Calculated properties

At the transition-state theory on optB88-vdW//r2SCAN+rVV10 level, the reaction O-H* + SiH3(nBu) → O-SiH2(nBu)* + H2 (SiH3(nBu) = butylsilane) on a-HfO₂ with a surface OH coverage of 6.7 per nm² (10 Pa gas pressure, 1.19 nm² cell) (remark: r2SCAN+rVV10 missed its lab check on sticking probabilities; a lower path may exist; one patch of a glass that a learned potential made) shows a log10 of the net rate per site in s⁻¹ at 150 °C, ignoring competing reactions of -6.9, a log10 of the net rate per site in s⁻¹ at 250 °C, ignoring competing reactions of -6.0, a log10 of the net rate per site in s⁻¹ at 350 °C, ignoring competing reactions of -5.4 and a log10 of the net rate per site in s⁻¹ at 450 °C, ignoring competing reactions of -4.9. According to r2SCAN+rVV10, the reaction Hf(MeCp)2Me2 → C14H19Hf* + H* (by C-H scission; Hf(MeCp)2Me2 = dimethylbis(methylcyclopentadienyl)hafnium) at a full inhibitor layer of butanethiol (bound by BuSH → C4H9S* + ½ H2; 6.1 per nm²), less one molecule per cell, on bare Cu(111) (1.48 nm² cell) (remark: not checked against measurements; an unconfirmed saddle) has a saddle-point energy relative to the isolated reactants of 2.30 eV, an activation barrier relative to the adsorbed state of 2.96 eV and a shift of the transition-state energy by the inhibitor, inhibited less uninhibited surface, each at its best site of 2.19 eV. At the r2SCAN+rVV10 level, (cyclopentadienyl)tris(dimethylamido)hafnium adsorbed on hydroxylated (0001) surface of wurtzite ZnO with 5.6 bridging OH groups per nm² (1.08 nm² supercell) (remark: a lower, reacted state exists; includes a rearrangement of the surface; the adsorbed molecule has a nearly broken bond; the polar slab has an unscreened field) shows a change in the cell's dipole moment on adsorption (positive if its positive end points outward) of -1.00 e Å, a zero-point correction to the adsorption energy, ΔE_ZPE of 0.14 eV and a ΔS_ads (harmonic, 250 °C, 1 bar) of -288 J/(mol K). At the transition-state theory on rev-vdW-DF2//r2SCAN+rVV10 (no better than guessing on published processes) level, the initial uptake of tetrakis(tert-butoxo)hafnium with no inhibitor on bare Cu(111) as against amorphous InGaZnO₄ with 6.9 × 10¹⁴ OH/cm² (gas-phase precursor at a pressure of 10 Pa) (remark: this method missed its lab check on sticking probabilities; first steps on ideal surfaces, not a film's selectivity; one patch of a glass that a learned potential made; the limits are for a further step that takes 1 s or no time; the slab has a lower form; this approach missed its lab check on selectivity; uptake on InGaZnO4 may be too high) shows a lower limit of log10 of the uptake-rate ratio Cu(111)/InGaZnO₄ at 250 °C of -7.8, a lower limit of log10 of the uptake-rate ratio Cu(111)/InGaZnO₄ at 350 °C of -9.7, an upper limit of log10(R_Cu(111)/R_InGaZnO₄) for uptake at 250 °C of -4.9 and an upper limit of log10(R_Cu(111)/R_InGaZnO₄) for uptake at 350 °C of -5.4.